According to r2SCAN+rVV10, initially bare Si(100), with buckled dimers (p(2×2)), after adsorbing 3.4 HF per nm² (1.18 nm² cell) (remark: from a provisional projection) has an arithmetic mean of the H-Si ICOHP over added H atoms bonded to 1 Si of -6.13 eV and a mean BO(H–Si) by ICOBI, added H bonded to 1 Si of 0.94. At the r2SCAN+rVV10 level, a rearranged form of bare C54-TiSi2(001), after adsorbing 5.1 H per nm² (1.57 nm² surface cell) (remark: from a provisional projection) shows a mean H-Si ICOHP (added H bonded to 1 Si and 1 Ti) of -4.33 eV, a mean H-Si bond order ICOBI (added H bonded to 1 Si and 1 Ti) of 0.57, a mean H-Ti ICOHP (added H bonded to 1 Si and 1 Ti) of -1.35 eV and a mean H-Ti bond order ICOBI (added H bonded to 1 Si and 1 Ti) of 0.22. At the r2SCAN+rVV10 level, 4H-SiC(0001), with one H on each top Si atom, after adsorbing 4.1 HCl per nm² (0.98 nm² surface cell) (remark: a rebuilt layer, which a real surface needn't reach; from a provisional projection; on the hexagonally stacked one of this polytype's two terraces) shows an arithmetic mean of the H-Si ICOHP over added H atoms bonded to 1 Si of -6.23 eV and a mean BO(H–Si) by ICOBI, added H bonded to 1 Si of 0.85. According to r2SCAN+rVV10, Si0.5Ge0.5(100)-(2×1), each dimer atom carrying one H, after 0.8 HCl per nm² have adsorbed (1.23 nm² surface cell) (remark: a rebuilt layer, which a real surface needn't reach; from a provisional projection; one random arrangement of the alloy) has an arithmetic mean of the H-Si ICOHP over added H atoms bonded to 1 Si of -5.99 eV and a mean BO(H–Si) by ICOBI, added H bonded to 1 Si of 0.94.